First-principles data

MACE-MPA-0 (machine-learned potential) predicts that a neutral missing Mo atom (v_Mo) (site 1 of 2) in ordered TaMoS3.5Te0.5 (P3m1, No. 156) (36-atom cell, from the pure elements) (remark: doubtful: it includes the strain energy of another functional's geometry) has a defect formation enthalpy ΔH_f of 5.67 eV.
DFT-PBEsol gives neutral interstitial Pd (Pd_i) in CuPd3Ba8 (R-3m, No. 166) (24-atom cell, from the pure elements) a defect formation enthalpy ΔH_f of -0.81 eV.
DFT-r2SCAN predicts that a neutral missing Pt atom (v_Pt) (site 5 of 5) in Pt14MoNb (P4/mmm, No. 123) (32-atom cell, from the pure elements) has a defect formation enthalpy ΔH_f of 1.32 eV.
vdW-DF2 gives neutral antisite In on the Ca sublattice (In_Ca) in Ga4InCu3Ca2 (P-4m2, No. 115) (30-atom cell, from the pure elements) (remark: doubtful: it includes the strain energy of another functional's geometry) a defect formation enthalpy ΔH_f of 2.33 eV.
DFT-HSE06 predicts that a neutral missing N atom (v_N) in Ta2ZnN4 (Fd-3m, No. 227) (28-atom cell, from the pure elements) (remark: doubtful: it includes the strain energy of another functional's geometry) has a defect formation enthalpy ΔH_f of 2.90 eV.
MACE-MPA-0 (machine-learned potential) predicts that neutral interstitial Te (Te_i) in ordered Cd0.5Zn0.5Se0.75Te0.25 (Pm, No. 6) (32-atom cell, from the pure elements) has a defect formation enthalpy ΔH_f of 1.69 eV.
DFT-PBEsol gives a neutral missing Zr atom (v_Zr) (site 4 of 4) in Nb2Zr4HfN7 (Cm, No. 8) (42-atom cell, from the pure elements) a defect formation enthalpy ΔH_f of 3.24 eV.
DFT-HSE06 predicts that neutral antisite Pd on the Pt sublattice (Pd_Pt) (site 3 of 4) in PdPtTi2Ge2 (Pm, No. 6) (48-atom cell, from the pure elements) (remark: doubtful: it includes the strain energy of another functional's geometry) has a defect formation enthalpy ΔH_f of 0.89 eV.
DFT-r2SCAN gives neutral Cu at an interstitial site (Cu_i) in Zn2SrF6 (C2/m, No. 12) (36-atom cell, from the pure elements) a defect formation enthalpy ΔH_f of 3.88 eV.
DFT-r2SCAN gives neutral antisite Cu on the Pt sublattice (Cu_Pt) in Cu5Pt (Cm, No. 8) (36-atom cell, Cu-rich) a defect formation enthalpy ΔH_f of 0.00 eV.
DFT-HSE06 predicts that a neutral missing S atom (v_S) (site 1 of 4) in Cr5KS8 (C2/m, No. 12) (28-atom cell, from the pure elements) (remark: not the ground state; doubtful: it includes the strain energy of another functional's geometry) has a defect formation enthalpy ΔH_f of 3.01 eV.
DFT-PBEsol predicts that a neutral Nb vacancy (next to 4 Ge, 2 Nb, 4 Si and 2 Ti) in Ti4Nb4Si5Ge3 (Pm) (32-atom cell, from the pure elements) has a defect formation enthalpy ΔH_f of 1.66 eV.
PET-MAD-S 1.6+D3(BJ) (machine-learned potential) predicts that a neutral missing Cd atom (v_Cd) (site 4 of 6) in Cd6MgSe6Te (R3m, No. 160) (42-atom cell, from the pure elements) has a defect formation enthalpy ΔH_f of 3.42 eV.
r2SCAN+rVV10 gives neutral antisite Sc on the Mg sublattice (Sc_Mg) in Ni3Sc3Mg2 (P6_3/mcm, No. 193) (32-atom cell, from the pure elements) a defect formation enthalpy ΔH_f of -0.21 eV.
PET-OMat-S (machine-learned potential) predicts that neutral antisite Sc on the Pd sublattice (Sc_Pd) (site 1 of 5) in Pd12NbSc3 (P4/mmm, No. 123) (32-atom cell, from the pure elements) has a defect formation enthalpy ΔH_f of 0.83 eV.
PET-OMAD-S (machine-learned potential) predicts that a neutral missing Sc atom (v_Sc) in Sc2CS (R-3m, No. 166) (28-atom cell, from the pure elements) has a defect formation enthalpy ΔH_f of 7.27 eV.